formula	symmetry	functional	remark	nitrogen adsorption energy calculated with the RPBE functional [eV]
BaSr3Ag4	Pm	RPBE	+0.35 eV on another face	-0.15